Simulation summary

## bulk LiF in Fm-3m, etch reaction LiF(s) + en(g) → LiF(en)(g) (en = ethylenediamine)
r2SCAN+rVV10 results
overall reaction energy per atom removed: 1.62 eV

## a-ZrO<sub>2</sub>/a-SiO<sub>2</sub> interface with a nearby oxygen vacancy, 4.7 Å into the amorphous ZrO2 from interface 2, at a site bonded to 2 Zr
TASK results
remark: one site in one model; the glass itself may hold the carrier; includes a wider rearrangement of the stack; not converged with the cell's size; an unsure charge correction; a lower structure may be missing; the same calculation in HSE06 missed its lab check
transition level above valence band of amorphous ZrO2 (+2/0): 4.15 eV